hexagonal AuK5As2 (P63/mmc, No. 194) was studied in r2SCAN+rVV10 shifted to the HSE06 gap, where its calculated absorption onset relative to the band gap equals 0.52 eV, its direct absorption edge (α = 10 μm⁻¹) equals 2.18 eV, its direct optical absorption coefficient α at λ = 589 nm equals 7.1 per μm and its ideal solar cell efficiency for a 0.5 μm thick absorber with direct absorption only equals 20.7 %.
Within r2SCAN+rVV10 shifted to the HSE06 gap, monoclinic Cs8O3Cl2 (C2/m, No. 12) is found to have a calculated absorption onset relative to the band gap of 0.49 eV, a direct absorption edge (α = 10 μm⁻¹) of 3.70 eV, a direct optical absorption coefficient α at λ = 589 nm of 0.00 per μm and an ideal solar cell efficiency for a 0.5 μm thick absorber with direct absorption only of 7.5 %.
C17H17ClN2O2 (Pc) was studied in r2SCAN+rVV10 shifted to the HSE06 gap, where its calculated absorption onset relative to the band gap equals 0.04 eV, its direct absorption edge (α = 10 μm⁻¹) equals 3.08 eV, its direct optical absorption coefficient α at λ = 589 nm equals 0.00 per μm and its ideal solar cell efficiency for a 0.5 μm thick absorber with direct absorption only equals 3.4 %.
BiAsSe3 (R3m) was studied in r2SCAN shifted to the HSE06 gap + spin-orbit coupling, where its calculated absorption onset relative to the band gap equals 0.10 eV, its direct absorption edge (α = 10 μm⁻¹) equals 1.32 eV, its direct optical absorption coefficient α at λ = 589 nm equals 65 per μm and its ideal solar cell efficiency for a 0.5 μm thick absorber with direct absorption only equals 13.6 %.
Within r2SCAN shifted to the HSE06 gap, orthorhombic CuLiSe (Pnma, No. 62) is found to have a calculated absorption onset relative to the band gap of 0.11 eV, a direct absorption edge (α = 10 μm⁻¹) of 2.89 eV, a direct optical absorption coefficient α at λ = 589 nm of 2.8 per μm and an ideal solar cell efficiency for a 0.5 μm thick absorber with direct absorption only of 24.7 %.
Within r2SCAN shifted to the HSE06 gap, monoclinic La4N2S3 (C2/c, No. 15) is found to have a calculated absorption onset relative to the band gap of 0.12 eV, a direct absorption edge (α = 10 μm⁻¹) of 3.51 eV, a direct optical absorption coefficient α at λ = 589 nm of 0.00 per μm and an ideal solar cell efficiency for a 0.5 μm thick absorber with direct absorption only of 8.1 %.
SrMn3O6 (Cc) was studied in r2SCAN+U shifted to the HSE06 gap, where its calculated absorption onset relative to the band gap equals 0.07 eV, its direct absorption edge (α = 10 μm⁻¹) equals 2.41 eV, its direct optical absorption coefficient α at λ = 589 nm equals 0.00 per μm and its ideal solar cell efficiency for a 0.5 μm thick absorber with direct absorption only equals 15.4 %.
Within r2SCAN shifted to the HSE06 gap, tetragonal Ir2TiHfLi2Ge2 (P-4m2, No. 115) is found to have a calculated absorption onset relative to the band gap of 0.63 eV, a direct absorption edge (α = 10 μm⁻¹) of 2.58 eV, a direct optical absorption coefficient α at λ = 589 nm of 0.00 per μm and an ideal solar cell efficiency for a 0.5 μm thick absorber with direct absorption only of 9.9 %.